DFT results

r2SCAN+rVV10 predicts that Pca2₁ ZrO2 with 3.12% Ca on cation sites, compensated by vacancies on 1.56% of O sites ((111) film, biaxial strain ε = +1%, one quasi-random cation arrangement in a Zr31CaO63 cell) has a Ca effective coordination number of 6.0, a mean bond length of calcium atoms of 2.310 Å, a Zr effective coordination number of 6.6, a mean bond length of zirconium atoms of 2.148 Å, an O effective coordination number of 3.4 and a mean bond length of oxygen atoms of 2.150 Å.